PBE gives Li2IBr (space group R3, No. 146) an enthalpy of formation of -1.4 eV atom⁻¹.

r²SCAN predicts that Ni3CoB2 (space group Fmm2, No. 42) has an enthalpy of formation of -0.2 eV atom⁻¹.

r2SCAN+rVV10 gives Hg3Te2At2 (space group R-3m, No. 166) an enthalpy of formation of -0.2 eV atom⁻¹.

PBE predicts that Ti3O4 (space group I4/mmm, No. 139) has an enthalpy of formation of -2.8 eV atom⁻¹.

r2SCAN+U gives CrScTl2F6 (space group I4/mmm, No. 139) an enthalpy of formation of -2.8 eV atom⁻¹.

r2SCAN+rVV10 gives ytterbium diiodide (space group P6_3mc, No. 186) an enthalpy of formation of -1.7 eV atom⁻¹.

r²SCAN predicts that Ga4CaN4 (space group R-3m, No. 166) has an enthalpy of formation of -0.7 eV atom⁻¹.

r²SCAN gives Sn2Au2TiLi (space group I-42d, No. 122) an enthalpy of formation of -0.4 eV atom⁻¹.

r2SCAN+U predicts that VCaO2 (space group R-3m, No. 166) has an enthalpy of formation of -2.7 eV atom⁻¹.

r²SCAN gives SnNiCe (space group Pnma, No. 62) an enthalpy of formation of -0.6 eV atom⁻¹.

HSEsol predicts that In2Se2S (space group I41md) has an enthalpy of formation of -0.6 eV atom⁻¹.

r²SCAN predicts that Pb2Y (space group Cmcm, No. 63) has an enthalpy of formation of -0.5 eV atom⁻¹. In experiments on Pb2Y (phase not stated), the formation enthalpy is -111.7 kJ/mol (direct isoperibol calorimetry).

PBE gives CdKAs (space group P4/nmm, No. 129) an enthalpy of formation of -0.4 eV atom⁻¹.

r²SCAN gives Ga2Pa (space group I4_1/amd, No. 141) an enthalpy of formation of -0.4 eV atom⁻¹.

r2SCAN+U predicts that BiCoO5As (space group P-1, No. 2) has an enthalpy of formation of -1.5 eV atom⁻¹.

r²SCAN gives Ru5WTa2B2 (space group P4/mbm, No. 127) an enthalpy of formation of -0.5 eV atom⁻¹.

r2SCAN+rVV10 predicts that lithium hexachloroindate (space group C2/m, No. 12) has an enthalpy of formation of -1.8 eV atom⁻¹.

r²SCAN predicts that Li7PH4 (space group I4/mmm) has an enthalpy of formation of -0.5 eV atom⁻¹.

PBE gives lead(IV) fluoride (space group I4/mmm, No. 139) an enthalpy of formation of -1.8 eV atom⁻¹. In experiments on it, the formation enthalpy is -222.3 kcal/mol, or -1.928 eV/atom (single crystal, 298 K).

HSE06 predicts that Co2Sr2O5 (space group Cmmm, No. 65) has an enthalpy of formation of -2.0 eV atom⁻¹.

r²SCAN predicts that ReNbO4Cl4 (space group Cm, No. 8) has an enthalpy of formation of -1.7 eV atom⁻¹.

r²SCAN predicts that TaON (space group C2/m) has an enthalpy of formation of -2.1 eV atom⁻¹.

r2SCAN+rVV10 gives SnTiSe3 (space group Pnma, No. 62) an enthalpy of formation of -1.0 eV atom⁻¹.

PBE predicts that Ru3Sm (space group Pm-3m, No. 221) has an enthalpy of formation of 0.4 eV atom⁻¹.

r²SCAN predicts that potassium manganate(VII) (space group R-3m, No. 166) has an enthalpy of formation of -1.5 eV atom⁻¹. Experiment gives KMnO4 (Pnma) a formation enthalpy of -813 kJ/mol (298 K).

r²SCAN predicts that Al3NbTi4 (space group I4/mmm, No. 139) (spin-unpolarized) has an enthalpy of formation of -0.4 eV atom⁻¹.

r2SCAN+rVV10 predicts that TaInS3I (space group P-1, No. 2) has an enthalpy of formation of -0.8 eV atom⁻¹.

r²SCAN predicts that Pt2NiCoMn4 (space group P4/mmm, No. 123) has an enthalpy of formation of -0.5 eV atom⁻¹.

r2SCAN+rVV10 gives Sc(SO4)Br (space group C2/c) an enthalpy of formation of -2.2 eV atom⁻¹.

r2SCAN+D4 predicts that IrTeCl (space group C2/m, No. 12) has an enthalpy of formation of -0.5 eV atom⁻¹.

PBE gives Ag2NiCs4O2 (space group I4/mmm, No. 139) an enthalpy of formation of -0.6 eV atom⁻¹.

r²SCAN predicts that MgBaAsH (space group P6_3mc, No. 186) has an enthalpy of formation of -1.0 eV atom⁻¹.